Calculated properties

[r²SCAN] In₃PtMg₁₂ (P4/mmm, No. 123): unit cell dimension a = 4.387 Å, unit cell dimension c = 17.45 Å
[r²SCAN] Ti4AlN3 (P63/mmc), Ta substituting for Al, 12.5% Ta: unit cell dimension a = 2.976 Å, unit cell dimension c = 23.56 Å, doped-site bond distance d_avg, averaged over the 12 nearest neighbours = 2.922 Å, change in cell volume per atom = 0.397 %
[r²SCAN] MgCdHgS3 (Cm), Al substituting for Hg (site 2 of 2), 1 in 4: unit cell dimension a = 21.09 Å, unit cell dimension b = 4.191 Å, unit cell dimension c = 6.617 Å, doped-site bond distance d_avg, averaged over the 4 nearest neighbours = 2.281 Å, change in cell volume per atom = -1.224 %
[r²SCAN] Ru₂B₃ (P6₃/mmc, No. 194), P replacing B (6-fold site), 1 out of 24: unit cell dimension a = 2.938 Å, unit cell dimension c = 12.78 Å, doped-site bond distance d_avg, averaged over the 6 nearest neighbours = 2.261 Å, change in cell volume per atom = 2.185 %